Formula  System  Functional  Remark  Energetically favoured defect charge q throughout the energy gap of single-layer WSe$_2$ [e]
oxygen dangling bond (two hafnium neighbors) with added hydrogen close to the interface of amorphous HfO$_2$ on single-layer WSe$_2$  within non-crystalline HfO$_2$, 1.0 Å from interface no. 2  r2SCAN+rVV10  one site in one model; shallow levels aren't counted; a lower structure may be missing  0.00